HfSc4Y [Amm2, #38], (110) surface, 8.3 Å film | r2SCAN | work function 3.20 eV